Q: What does r2SCAN give for Au1 B1 F5 in P4/n?
A: The nearest neighbours (B–F) is 1.40 Å and the nearest neighbours (Au–F) is 2.04 Å.

Q: What does r²SCAN+rVV10 give for I5 Li3 Rb2 in C2/m?
A: The nearest neighbours (Li–I) is 2.72 Å and the nearest neighbours (Rb–I) is 3.65 Å.

Q: What does r²SCAN+rVV10 give for As1 H1 Na1 Rb1 in P3m1?
A: The nearest neighbours (As–H) is 1.54 Å, the nearest neighbours (Na–As) is 2.96 Å and the nearest neighbours (Rb–H) is 3.06 Å.

Task: estimate the r2SCAN result for Au4 Ge3 La2 Sb1 in P4̄m2.
Answer: nearest neighbours (Au–Ge) 2.48 Å, nearest neighbours (Au–Sb) 2.77 Å and nearest neighbours (La–Ge) 3.38 Å

Task: estimate the r2SCAN result for Ca4 Ga2 Sr1 in P2₁/m.
Answer: nearest neighbours (Ca–Ga) 3.06 Å and nearest neighbours (Sr–Ga) 3.34 Å

Q: What does r2SCAN give for As2 K1 O8 Pu1 in C2/m?
A: The nearest neighbours (As–O) is 1.63 Å, the nearest neighbours (Pu–O) is 2.11 Å and the nearest neighbours (K–O) is 2.80 Å.

Task: estimate the r²SCAN+U+rVV10 result for Cl6 Mn1 Ti1 in P3̄1m.
Answer: nearest neighbours (Ti–Cl) 2.36 Å and nearest neighbours (Mn–Cl) 2.52 Å

Q: What does r2SCAN give for La3YGe2 in Immm?
A: The nearest neighbours (Y–Ge) is 3.13 Å and the nearest neighbours (La–Ge) is 3.17 Å.

Q: What does r2SCAN give for As1 Bi1 Hf4 P2 in P6̄m2?
A: The nearest neighbours (Hf–P) is 2.55 Å, the nearest neighbours (Hf–As) is 2.77 Å and the nearest neighbours (Hf–Bi) is 2.99 Å.

Q: What does r²SCAN+rVV10 give for Sr2GeSe3 in C2/c?
A: The nearest neighbours (Ge–Se) is 2.54 Å and the nearest neighbours (Sr–Se) is 3.07 Å.

Task: estimate the r2SCAN result for Au1 Ba1 Pu1 S3 in Cmcm.
Answer: nearest neighbours (Au–S) 2.46 Å, nearest neighbours (Pu–S) 2.82 Å and nearest neighbours (Ba–S) 3.12 Å

Task: estimate the r²SCAN+U result for Mg8 Mn3 O11 in R3̄m.
Answer: nearest neighbours (Mg–O) 2.10 Å and nearest neighbours (Mn–O) 2.20 Å

Q: What does r2SCAN give for Cu1 Pd1 Ti2 in I4/mmm?
A: The nearest neighbours (Pd–Cu) is 2.75 Å and the nearest neighbours (Ti–Ti) is 2.75 Å.

Q: What does r2SCAN give for TiCuSi in Pnma?
A: The nearest neighbours (Cu–Si) is 2.32 Å and the nearest neighbours (Ti–Si) is 2.62 Å.

Task: estimate the r2SCAN result for TiVP in Pnma.
Answer: nearest neighbours (V–P) 2.37 Å and nearest neighbours (Ti–P) 2.53 Å

Q: What does r²SCAN+U give for Ca2CoO4 in P21/c?
A: The nearest neighbours (Co–O) is 1.75 Å and the nearest neighbours (Ca–O) is 2.27 Å.

Q: What does r2SCAN give for Ni1 Pt2 Zn1 in P4/mmm?
A: The nearest neighbours (Ni–Pt) is 2.64 Å and the nearest neighbours (Pt–Zn) is 2.64 Å.

Task: estimate the r2SCAN result for Ba1 Cr10 S16 in P1̄.
Answer: nearest neighbours (Cr–S) 2.35 Å and nearest neighbours (Ba–S) 3.30 Å

Task: estimate the r²SCAN+U result for Cl1 Co1 O2 Ra1 in Cmcm.
Answer: nearest neighbours (Co–O) 1.83 Å, nearest neighbours (Ra–O) 2.82 Å and nearest neighbours (Ra–Cl) 3.25 Å

Q: What does r2SCAN give for Li2 Np1 S3 in C2/m?
A: The nearest neighbours (Li–S) is 2.66 Å and the nearest neighbours (Np–S) is 2.69 Å.

Q: What does r2SCAN give for C3 Ca4 S1 in P1?
A: The nearest neighbours (C–C) is 1.33 Å, the nearest neighbours (Ca–C) is 2.47 Å and the nearest neighbours (Ca–S) is 2.74 Å.

Q: What does r²SCAN+U give for CaAgFeF6 in P42nm?
A: The nearest neighbours (Fe–F) is 1.94 Å, the nearest neighbours (Ca–F) is 2.24 Å and the nearest neighbours (Ag–F) is 2.36 Å.

Task: estimate the r²SCAN+rVV10 result for AuSnF6 in P-1.
Answer: nearest neighbours (Sn–F) 1.92 Å and nearest neighbours (Au–F) 2.12 Å

Task: estimate the r2SCAN result for Fe2 N1 in P1̄.
Answer: nearest neighbours (Fe–N) 1.85 Å